Ag₃CuPd₂Sn₂ (space group Amm2)
functional: DFT (PBE)
remark: doubtful: it includes the strain energy of another functional's geometry
formation energy: -0.1 eV/atom